First-principles data

Rb3BAs2 (110) (C2/c, No. 15), 13.0 Å film | PBEsol+D3 | ionization energy 2.32 eV
KAg3Te2 (110) (C2/m, No. 12), 8.6 Å film | PBEsol+D3 | ionization energy 3.91 eV
Bi2Sb2S3Te3 (P2/m), sheet, 3 layers | HISS | ionization energy 5.41 eV
ZrS2Br2, neutral S-on-Br antisite in a sheet, 30-atom cell | GGA-PBEsol (remark: doubtful) | ionization energy 6.03 eV
Ge2Bi2Se5 (P-3m1, No. 164), two-dimensional structure, 2 layers | rSCAN | ionization energy 5.52 eV
MgSbSe2I (C2/m), (100) surface, 13.2 Å film | DFT-LDA | ionization energy 5.62 eV
Sr2SeBr2 (R-3m), sheet, 3 layers | r2SCAN meta-GGA | ionization energy 7.01 eV
CaPb2Te3 (010) (Immm, No. 71), 9.6 Å film | DFT-LDA | ionization energy 4.88 eV